DFT results

diffusion of tantalum along the Σ3 (112)[1-10] symmetrical tilt grain boundary in body-centered cubic molybdenum was studied in RPBE (remark: the same calculation in r2SCAN missed its lab check), where its segregation energy from its most stable site in bulk Mo (negative if bound) equals 0.03 eV.

Within RPBE, oxygen diffusion along the CSL heterointerface of Mo(110) and Ru(0001) (matched at 15:16 surface cells, rotated by 24.7°, Ru strained by 3% and 0.9%) (remark: the same calculation in r2SCAN missed its lab check; an idealized interface) is found to have a segregation energy from its most stable site in bulk Mo (negative if bound) of -0.93 eV.

Ta diffusion along the coincidence interface of Mo(110) with β-Si<sub>3</sub>N<sub>4</sub>(0001) (matched at 15:2 surface cells, rotated by 19.5°, Si3N4 strained by 3.6% and 1.5%) was studied in DFT (r2SCAN) (remark: this method missed its lab check; an idealized interface), where its segregation energy from its most stable site in bulk Mo (negative if bound) equals -0.42 eV.

Within RPBE, C diffusion along the coincidence interface of Mo(110) with bcc Ta(110) (matched at 9:8 surface cells, rotated by 19.5°, Ta strained by 1.1% and 1.1%) (remark: the same calculation in r2SCAN missed its lab check; an idealized interface; metastable, as the host can rebuild around the defect; the defect probably lies lower away from the interface; an atom of the conductor has entered the other material) is found to have a segregation energy from its most stable site in bulk Mo (negative if bound) of -1.15 eV.